Within r2SCAN+rVV10, triclinic RhY6Br10 in P-1, no. 2 is found to have a magnetic moment of 0.06 μB per atom.